According to ωB97X-D3(BJ), the transition state of the gas-phase ligand exchange TaCl5 + SiH3N(CH3)2 → Ta(N(CH3)2)Cl4 + SiH3Cl (reaction path with 2S+1 = 1) has a modulus of the imaginary frequency ω‡ of 145 cm-1 and a sum of Hirshfeld atomic charges Σq over the fragment from reactant 1 of 0.01 e.
According to r²SCAN, the asymmetric 87° grain boundary (1 -1 4)/(-1 1 -1) in L10 TiAl (remark: without spin, though a magnetic state lies lower; its electronic or magnetic state is unsure) has a distance from the center of the largest interstitial hole to the nearest nucleus of 2.20 Å.
According to PBEsol ΔSCF on HSE06 geometries, a Ga atom (bonded to 2 N at 2.00 to 2.01 Å and 1 Al at 2.77 Å; 2.3 Å from the defect's centre; 0.5 Å into the Al0.25Ga0.75N from the interface at the Ga face (0001) of Al0.25Ga0.75N) at an N vacancy (charge +1; 1.5 Å into the Al0.25Ga0.75N from the interface at the Ga face (0001) of Al0.25Ga0.75N) in a stack of Al2O3 on (0001)-oriented Al0.25Ga0.75N (remark: atoms' shifts narrowly missed their lab check; one small model of the interface; the glass has partly ordered; includes a wider rearrangement of the stack; atoms move off their sites) has a ΔBE (Ga 2p, same atom, with defect minus without) of -0.24 eV, a Ga 2p initial-state shift referenced to the same atom without the defect of 0.13 eV and a core-hole screening contribution to the Ga 2p shift with respect to the same atom in the absence of the defect of -0.37 eV.
According to ωB97M-V//ωB97X-D3(BJ), gaseous Zr(OEt)2 (name: diethoxozirconium) (remark: a ground state's spin is unsure; spin-contaminated) has a cation relaxation energy (E_relaxed − E_neutral geometry) of -0.21 eV and an energy of the optimised anion relative to the vertically formed anion of -0.33 eV.